DFT results

1. baddeleyite-type HfO2, substitutional Rh impurity at the Hf site, charge -2, spin 1/2, about C1 symmetry, nucleus: O with 3 Hf at 2.08 to 2.14 Å, 2.54 Å from the atom with the most spin: HSE06 hybrid DFT (remark: the sign means little, as η is near 1) quadrupole coupling eQVzz/h of ¹⁷O -0.75 MHz, field-gradient asymmetry η 0.90
2. hydroxylated α-cristobalite SiO2(101) with 4.9 single silanols per nm², reaction O-SiMe3* + Zr(NMe2)4 → O-Zr(NMe2)3* + SiMe3(NMe2) (inhibitor's displacement; following O-H* + SiMe3(NMe2) → O-SiMe3* + HNMe2; the grafted Si is bonded to one O of the surface), 1.63 nm² cell: rev-vdW-DF2//r²SCAN+rVV10 (remark: not checked against measurements; other bonds change too) reaction energy (from the separated reactants to the separated products) -1.82 eV, reaction energy (from the separated reactants to the adsorbed products, before desorption) -1.16 eV